formula & space group & case & functional & distance from Be to its nearest atom (at the core, charge -1) [Å] & Löwdin charge of Be (at the core, charge -1) [e] & Hirshfeld moment of Be (at the core, charge -1) [μB] & distance of its best site from the core's centre (charge -1) [Å] & excess Voronoi volume of its best site in the clean core (charge -1) [%] \\
\hline
Si & Fd-3m & Be on Si's site at the perfect screw dislocation, Burgers vector 1/2⟨110⟩, line along ⟨110⟩, core structure: glide set, reconstructed with a double period, one defect per 15.4 Å of line & r²SCAN & 2.23 & 1.34 & 0.11 & 3.8 & 1.9 \\